formula & symmetry & functional & remark & ΔH$_{mix}$ relative to TiFeS$_2$ (P$\bar{3}$m1) and CrFeS$_2$ (P$\bar{3}$m1) [meV atom⁻¹] \\
\hline
CrFe$_4$S$_8$Ti$_3$ & P$\bar{3}$m1, No. 164 & GGA-PBE & doubtful: the cell and its end members may not have kept one structure & 2.147 \\